DFT results

At the r²SCAN level, SnGePb4 (P-3m1) shows a heat of formation of 0.20 eV/atom.
At the GGA-PBEsol level, Rb₃NbSeTe₃ (R3m) shows a heat of formation of -0.82 eV/atom.
According to r²SCAN, Li3MgPt4Zn4 (Cm) has a heat of formation of -0.60 eV/atom.
At the MACE-MPA-0 (machine-learned potential) level, Zr6FeBi2 (P-62m) shows a heat of formation of -0.33 eV/atom.
At the HSE level, CsLiZnS2 (I-4m2) shows a heat of formation of -1.25 eV/atom.
According to optB88-vdW, CClN (I4mm) has a heat of formation of 0.25 eV/atom.
At the SevenNet-l3i5 (machine-learned potential) level, K₄NaLiB₂P₄ (Cm) shows a heat of formation of -0.45 eV/atom.
At the r2SCAN+rVV10 level, TaPtS₃Se (P3m1) shows a heat of formation of -0.79 eV/atom.
According to PET-OMat-S (machine-learned potential), MnFeCo₃Ni₃ (P4mm) has a heat of formation of -0.03 eV/atom.
According to AM05, TaCo₃ (I4/mmm) (remark: doubtful: it includes the strain energy of another functional's geometry) has a heat of formation of -0.22 eV/atom.
At the PET-OMAD-S (machine-learned potential) level, BaNbP₂ (R3̄m) shows a heat of formation of -0.82 eV/atom.
At the PET-OMAD-S (machine-learned potential) level, MgHfCu₄ (F4̄3m) shows a heat of formation of -0.16 eV/atom.
At the HSE level, Cs2SeCl2Br4 (I4/mmm) shows a heat of formation of -1.09 eV/atom.
According to GGA-PBEsol, Rb₂Al₂PbSn (P4mm) has a heat of formation of -0.12 eV/atom.
At the GGA-PBEsol level, Ba₄Ge₃O₁₀ (I4/mmm) shows a heat of formation of -2.36 eV/atom.
According to LAK, Si₂Te₃ (P3̄1m) (remark: doubtful: it includes the strain energy of another functional's geometry) has a heat of formation of 0.14 eV/atom. In the lab, Si2Te3 (P-31c) shows a formation enthalpy of -18.6 kcal/mol (298 K).